Computed values

Formula; Symmetry; System; Functional; Remark; Energy of substitution [eV]
Mg2O4Si; P-3m1, #164; sodium-for-magnesium substitution (site 1 of 2), substitution level 1/12; GAM; -; 3.39
As5PY6; C2/m, #12; zirconium-for-yttrium substitution (site 1 of 2), substitution level 1/18; GGA-PBEsol; -; 0.74
Hf2Zr7; P-62m, #189; niobium-for-hafnium substitution, substitution level 1/6; rVV10; doubtful: it includes the strain energy of another functional's geometry; 0.38
famatinite (Cu3S4Sb); -; cadmium-for-antimony substitution, substitution level 1/4; r²SCAN; -; -0.43
Nb5Si3; Fmmm, #69; arsenic-for-silicon substitution (9-fold site), substitution level 1/12; r²SCAN; -; 0.53
AgBiYb; P6_3mc, #186; lead-for-bismuth substitution, substitution level 1/12; GGA-PBEsol; -; 0.20
stannite Cu2HgS4Sn; -; arsenic-for-copper substitution, substitution level 1/8; PET-OMAD-S (machine-learned potential); -; 2.22
rock-salt GaTe; Fm-3m; Pt substituting for Ga, 1 in 27; GGA-PBEsol; doubtful; -0.76
CdHgSeTe; P-4m2, #115; sulfur-for-tellurium substitution (next to 4 Hg), substitution level 1/8; HSE; -; 0.12
Ni7Si; Fm-3m, #225; germanium-for-silicon substitution, substitution level 1/4; rVV10; -; 0.64
Al2Ti; I4_1/amd, #141; antimony-for-aluminum substitution (next to 8 Al and 4 Ti), substitution level 1/16; GGA-PBEsol; -; 1.06
SeSn4Te3; P2/c, #13; antimony-for-selenium substitution, substitution level 1/4; MACE-MPA-0 (machine-learned potential); -; 0.91
Bi3InSe6; P2_1/m, #11; sulfur-for-selenium substitution (site 2 of 6), substitution level 1/24; DFT-LDA; doubtful: it includes the strain energy of another functional's geometry; -0.12
SrIn2P2; R-3m; Sn substituting for P, 1 in 14; r2SCAN+D3(BJ)-ATM; doubtful; 1.74
La3RuTe2; I4/mmm, #139; potassium-for-lanthanum substitution (6-fold site), substitution level 1/15; MS-PBEl; doubtful: it includes the strain energy of another functional's geometry; 1.76
Br2I4PtRb2; I4/mmm, #139; chlorine-for-bromine substitution, substitution level 1/8; GGA-PBEsol; -; -0.15